X2-Lu2SiO5 [C2/c] by r2SCAN meta-GGA -> average QTAIM charge of Lu 2.25 e, average QTAIM charge of Si 3.31 e, average QTAIM charge of O -1.56 e
tetragonal ThGeO4 [I4_1/a] by r2SCAN meta-GGA -> average QTAIM charge of Th 2.88 e, average QTAIM charge of Ge 2.49 e, average QTAIM charge of O -1.34 e
C18H14Cl2N2Pt [C2/c] by r²SCAN+rVV10 -> average QTAIM charge of N -1.25 e, average QTAIM charge of H 0.09 e, average QTAIM charge of Pt 0.69 e, average QTAIM charge of C 0.09 e, average QTAIM charge of Cl -0.53 e
cubic PuAs [Fm-3m] by r²SCAN+rVV10 -> average QTAIM charge of Pu 1.54 e, average QTAIM charge of As -1.54 e
rhombohedral La3Pt8Sn [R3m] by r2SCAN meta-GGA -> average QTAIM charge of La 1.60 e, average QTAIM charge of Pt -0.65 e, average QTAIM charge of Sn 0.43 e
Sc5PdCu4 [P4/mmm] by r2SCAN meta-GGA -> average QTAIM charge of Sc 1.51 e, average QTAIM charge of Pd -1.64 e, average QTAIM charge of Cu -1.48 e
tetragonal SrMgAgSi2 [I-4m2] by r2SCAN meta-GGA -> average QTAIM charge of Sr 1.38 e, average QTAIM charge of Mg 1.55 e, average QTAIM charge of Ag -0.59 e, average QTAIM charge of Si -1.17 e
trigonal NiSbAsO6 [P-31c] by r²SCAN+U -> average QTAIM charge of Ni 1.44 e, average QTAIM charge of Sb 3.07 e, average QTAIM charge of As 2.86 e, average QTAIM charge of O -1.23 e
trigonal Nb5S8 [P312] by r²SCAN+rVV10 -> average QTAIM charge of Nb 1.57 e, average QTAIM charge of S -0.98 e
L12 Mn3Ge [Pm-3m] by r2SCAN meta-GGA -> average QTAIM charge of Mn 0.28 e, average QTAIM charge of Ge -0.84 e
tetragonal Sr4Mn3O8Cl2 [I4/mmm] by r²SCAN+U -> average QTAIM charge of Sr 1.61 e, average QTAIM charge of Mn 1.86 e, average QTAIM charge of O -1.30 e, average QTAIM charge of Cl -0.82 e
trigonal NaYCoCl6 [P-31c] by r²SCAN+U+rVV10 -> average QTAIM charge of Na 0.89 e, average QTAIM charge of Y 2.19 e, average QTAIM charge of Co 1.29 e, average QTAIM charge of Cl -0.73 e
tetragonal La2Cu6P5 [I4/mmm] by r2SCAN meta-GGA -> average QTAIM charge of La 1.63 e, average QTAIM charge of Cu 0.26 e, average QTAIM charge of P -0.96 e
triclinic Na2TlTiBr6 [P1] by r²SCAN+U+rVV10 -> average QTAIM charge of Na 0.88 e, average QTAIM charge of Tl 0.69 e, average QTAIM charge of Ti 1.82 e, average QTAIM charge of Br -0.71 e
BaMg2MnSe4 [Cmcm] by r²SCAN+rVV10 -> average QTAIM charge of Ba 1.43 e, average QTAIM charge of Mg 1.69 e, average QTAIM charge of Mn 1.03 e, average QTAIM charge of Se -1.46 e
La2Ni3RhSb4 [P-4m2] by r2SCAN meta-GGA -> average QTAIM charge of La 1.55 e, average QTAIM charge of Ni -0.39 e, average QTAIM charge of Rh -0.82 e, average QTAIM charge of Sb -0.28 e
orthorhombic CaAg2GaAl [Imm2] by r2SCAN meta-GGA -> average QTAIM charge of Ca 1.43 e, average QTAIM charge of Ag -0.78 e, average QTAIM charge of Ga -0.79 e, average QTAIM charge of Al 0.92 e
orthorhombic Y4GaCSb [Cmcm] by r2SCAN meta-GGA -> average QTAIM charge of Y 1.63 e, average QTAIM charge of Ga -2.24 e, average QTAIM charge of C -2.29 e, average QTAIM charge of Sb -2.01 e
Sr3ZnON2 [P4/mmm] by r2SCAN meta-GGA -> average QTAIM charge of Sr 1.48 e, average QTAIM charge of Zn 0.51 e, average QTAIM charge of O -1.52 e, average QTAIM charge of N -1.72 e
triclinic RbMnAs2O7 [P-1] by r²SCAN+U -> average QTAIM charge of Rb 0.90 e, average QTAIM charge of Mn 1.95 e, average QTAIM charge of As 2.81 e, average QTAIM charge of O -1.21 e
VMo5B4 [P4/m] by r2SCAN meta-GGA -> average QTAIM charge of V 0.94 e, average QTAIM charge of Mo 0.59 e, average QTAIM charge of B -0.97 e
orthorhombic Ca2AuN [Cmcm] by r2SCAN meta-GGA -> average QTAIM charge of Ca 1.41 e, average QTAIM charge of Au -0.86 e, average QTAIM charge of N -1.95 e
orthorhombic Ba2BiSbS5 [Cmc2_1] by r²SCAN+rVV10 -> average QTAIM charge of Ba 1.50 e, average QTAIM charge of Bi 1.33 e, average QTAIM charge of Sb 1.19 e, average QTAIM charge of S -1.10 e
orthorhombic C7H8N4 [P2_12_12] by r²SCAN+rVV10 -> average QTAIM charge of C 0.62 e, average QTAIM charge of H 0.11 e, average QTAIM charge of N -1.30 e